Calculated properties

cobalt at a Σ7 (321)[-111] symmetrical tilt grain boundary in face-centered cubic rhodium, substitutional solute on the Rh site, 3.7 atoms nm⁻²
functional: DFT-LDA
magnetic moment of the Co solute: 1.22 μB

gas-phase reaction Ru(dmpd)2 + Si(NH2)4 → Ru(NHSi(NH2)3)(dmpd) + Hdmpd, second reactant: a molecular model of an amino group; surface modeled: silicon nitride; Hdmpd: 2,4-dimethyl-1,3-pentadiene, dmpd: 2,4-dimethylpentadienyl
functional: r²SCAN-D4//ωB97X-D3(BJ)
remark: not checked against measurements; the new group bends back onto the metal, which a surface may not allow
reaction enthalpy at 298 K: 87.5 kJ/mol

isolated neutral F–Tc atom pair, lowest state found, referenced to the free atoms
functional: scalar-relativistic CCSD(T)
remark: not checked against measurements
interaction energy (0.3 Å apart): 2989.6 eV
interaction energy (0.35 Å apart): 2033.0 eV
interaction energy (0.4 Å apart): 1439.3 eV
interaction energy (0.45 Å apart): 1051.3 eV
interaction energy (0.5 Å apart): 779.6 eV
interaction energy (0.6 Å apart): 424.2 eV

gaseous Sb(iBu)3
functional: PBE0-D3(BJ)
shortest Sb-C distance (centre to ligand): 2.170 Å
longest Sb-C distance (centre to ligand): 2.180 Å
intrinsic atomic orbital charge on the central Sb: 0.64 e
Bader charge on the central Sb: 1.01 e

In(OH)3⁻(g) → In(OH)2(g) + OH⁻(g)
functional: ωB97M-V//ωB97X-D3(BJ)
remark: not checked against measurements
dissociation energy at 0 K: 3.12 eV

gas-phase dissociation Htfac⁻ → CH3C(O)CHC(CF2)OH⁻ + F, parent molecule: trifluoroacetylacetone (enol)
functional: ωB97M-V//ωB97X-D3(BJ)
remark: not checked against measurements
dissociation energy at 0 K: 3.64 eV

H-covered GaN(0001) surface, reaction GaCH3(g) + H* → GaH(CH3)* (insertion in a surface bond) at a surface Ga atom, fractional H surface coverage 0.75, slab supercell with 1.05 nm² surface area per side
functional: RPBE//r²SCAN+rVV10
remark: not checked against measurements
adsorption energy before reaction (negative if bound): -1.56 eV

c-In2O3, N substituting for O (N_O), charge 0, spin 1/2, about C1 symmetry, nucleus: In with 5 O at 2.17 to 2.21 Å and 1 N at 2.19 Å, 2.19 Å from the atom with the most spin
functional: DD-PBE0 on HSE06 geometries
remark: the isotropic part lacks core polarization
isotropic ¹¹⁵In hyperfine coupling a: -162 MHz
axial ¹¹⁵In hyperfine coupling b (A∥ = a + 2b): -2.37 MHz

hexagonal CdS, interstitial Ru atom (Ru_i)
functional: DD-RSH-CAM
remark: a lower state may be missing; this method missed its lab check
highest stable charge: 3 e
lowest stable charge: 0.00 e

C6H6 on the (211) surface of iridium
functional: detailed balance with unit sticking on optB88-vdW//rev-vdW-DF2
remark: the same calculation in rev-vdW-DF2 missed its lab check on binding energies
log10 of the desorption rate constant in s⁻¹ (200 °C): -8.3
log10 of the desorption rate constant in s⁻¹ (300 °C): -3.8
log10 of the desorption rate constant in s⁻¹ (400 °C): -0.7

isolated neutral Ti–Co atom pair, lowest state found, referenced to the free atoms
functional: scalar-relativistic MP2
remark: not checked against measurements
interaction energy (0.6 Å apart): 535.4 eV
interaction energy (0.7 Å apart): 282.8 eV
interaction energy (0.8 Å apart): 156.8 eV
interaction energy (0.9 Å apart): 88.70 eV
interaction energy (1 Å apart): 48.39 eV

β-Si3N4 (P63/m), C on N's site, on the N site with 3 Si neighbours at a mean 1.73 Å, net spin 1 μB at charge 0 and 0 μB at charge -1, in a metastable form at charge -1
functional: DFT (r2SCAN)
remark: such energies were too low in their lab check
vertical emission energy if radiative (electron capture at charge 0): 2.23 eV
vertical photoionization energy (electron release from charge -1): 3.85 eV
vertical emission energy if radiative (hole capture at charge -1): 1.14 eV
vertical photoionization energy (hole release from charge 0): 2.76 eV

TiN(001)/a-SiO2/TiN(001) stack with 1.7 extra O atoms per nm², Si atom (bonded to 3 O at 1.59 to 1.74 Å and 1 Si at 2.36 Å; 1.4 Å from the defect's centre; 2.9 Å into the amorphous SiO2 from the electrode's outer plane) at an O vacancy (3.8 Å into the amorphous SiO2 from the electrode's outer plane) in a stack
functional: LAK ΔSCF on r²SCAN geometries
remark: atoms' shifts narrowly missed their lab check; one small model of the interface; the shift's zero is unsure by a few tenths of an eV; the frozen core made Si's shifts 12% too large in test molecules
core-level Si 2p binding-energy shift (relative to the mean line 3 to 5.5 Å from the metal in the amorphous SiO2 without the defect): -1.33 eV

bare germanium (001) wafer surface, 2×1 reconstructed, reaction BH3(g) → BH2* + H* (dissociative adsorption) at neighbouring atoms of two dimers in one row (bare Ge and bare Ge), periodic surface cell, 2.56 nm²
functional: RPBE//r²SCAN+rVV10
remark: r2SCAN+rVV10 missed its lab check on barriers
activation barrier (from the adsorbed state): 0.66 eV
transition-state energy (relative to the separated reactants): -0.21 eV
reverse barrier: 0.36 eV

an O vacancy in amorphous In-Ga-Zn oxide (In:Ga:Zn = 5:1:3)
functional: HSE06 (relaxed in HSE06)
remark: a learned potential made the glass; not checked against measurements
standard deviation over samples of the long-range migration barrier from the deepest site (charge +2): 0.19 eV

surface reaction SiH_ad → H_ad + Si_ad on Mo(110) in the presence of 10.7 preadsorbed O per nm², cell cross-section 1.12 nm^2
functional: r²SCAN+rVV10//rev-vdW-DF2
remark: not checked against measurements; the layer rearranges into a lower form than its reference; the layer has a lower arrangement that the search missed
reaction energy (each species adsorbed separately): 0.12 eV

gaseous MoCl5(NHtBu)
functional: PBE0-D3(BJ)
shortest Mo-Cl distance (centre to ligand): 2.276 Å
longest Mo-Cl distance (centre to ligand): 2.341 Å
Mo-N distance (centre to ligand): 1.916 Å
intrinsic atomic orbital charge on the central Mo: 1.32 e
Bader charge on the central Mo: 2.33 e

H-saturated Si(001)-(2×1) surface, reaction GeCl2(g) + H* → GeHCl2* (insertion in a surface bond) at a surface Ge atom next to Ge, slab area 2.36 nm² per cell
functional: transition-state theory on rev-vdW-DF2//r²SCAN+rVV10
remark: not checked against measurements
log10 of the rate of crossing the barrier in s⁻¹ (from the gas at 1 Torr, per free site, 400 °C): -3.2
log10 of the rate of crossing the barrier in s⁻¹ (from the gas at 1 Torr, per free site, 600 °C): -2.1
log10 of the rate of crossing the barrier in s⁻¹ (from the gas at 1 Torr, per free site, 800 °C): -1.4
log10 of the rate of crossing the barrier in s⁻¹ (from the gas at 1 Torr, per free site, 1000 °C): -0.9
log10 of the rate constant of crossing the barrier in s⁻¹ (from the adsorbed state, 400 °C): 4.0
log10 of the rate constant of crossing the barrier in s⁻¹ (from the adsorbed state, 600 °C): 6.0

6-atom Bi nanocluster on Ru(0001) with O occupying 25% of the hcp hollows in a (2×2) superstructure, most stable isomer lying flat on the surface
functional: r²SCAN+rVV10
remark: the slab's magnetism may be an artefact; the flat form isn't level
shortest Bi-Bi distance within the cluster: 3.24 Å
shortest distance to a surface O atom: 2.23 Å
net Bader charge on the cluster: 1.36 e
net Hirshfeld spin moment on the cluster: 0.0 μB
adhesion energy against the free cluster frozen in this shape (positive if bound): 12.84 eV

gas-phase reaction TaF5 + NH3 → TaF4(NH2) + HF
functional: ωB97M(2)//PBE0-D3(BJ)
remark: not checked against measurements
reaction enthalpy at 298 K: 51.3 kJ/mol

gas-phase reaction Ru(cyclo[CHCHCHCHN])(EtCp) + C6H5OH → Ru(OC6H5)(EtCp) + cyclo[CHCHCHCHNH], second reactant: a molecular model of a phenolic hydroxyl; surface modeled: an oxidised carbon mask, or a resist
functional: ωB97X-D3(BJ)
activation entropy at 298 K and 1 bar (from separated reactants, singlet path): -180.3 J/(mol K)
zero-point contribution to the activation enthalpy (from separated reactants, singlet path): -9.7 kJ/mol

crystalline Si3Ge (P-4m2) with 2.5×10²⁰ cm⁻³ of Bi impurities at 2.08% Ge-site occupancy, ordered-alloy model without spin-orbit coupling, periodic arrangement of neutral dopant atoms, undoped bulk r2SCAN cell dimensions
functional: LAK on r²SCAN geometries
remark: not checked against measurements
dopant scattering potential for electrons (rms matrix element times cell volume, between states 0.38 Å⁻¹ apart and 0.18 eV from the band edge): 110 eV Å³

Si42C10O64 model of amorphous silicon oxycarbide containing 9 at.% carbon and no hydrogen, one He atom, at the migration bottleneck of one glass model, inside a ring with 9 Si and 9 O members, centred 2.43 Å from the nearest atom before gas insertion, tightest contact 2.46 Å from guest He to host O
functional: PBE0-D3(BJ) on r²SCAN+rVV10 geometries
remark: not checked against measurements; the glass is a bond-switching model
barrier to permeation (highest point of the easiest path through the glass, relative to the free gas): 0.04 eV
barrier to diffusion (highest point of the easiest path through the glass, relative to the lowest site): 0.09 eV

breakup of the free negative ion MoH5⁻ into MoH4 and H⁻ fragments
functional: ωB97M-V//ωB97X-D3(BJ)
remark: not checked against measurements
dissociation energy at 0 K: 2.91 eV